According to LDA, Pd3Co3FeMn [Pmmm, no. 47] (remark: doubtful) has a density of states within about 0.2 eV of the Fermi level of 1.337 states/eV per atom and a spin polarisation near the Fermi level of 0.78 %.

At the MS2 level, SrBiSi2 [P4/mmm] (at 0.5 GPa) shows a computed band gap of 0.0 eV.